Computed values

α-GaBr2 (Pnna), (001) surface plane, thickness t = 15.0 Å by DFT-PBEsol => surface energy 0.0 J/m2
Fe6MgGe6 (P6/mmm), (10-11) surface plane, thickness t = 11.3 Å by DFT-PBEsol => density of states within about 0.2 eV of the Fermi level 0.768 states/eV per atom, spin polarisation near the Fermi level -28.80 %, largest spin moment on one atom 1.807 μB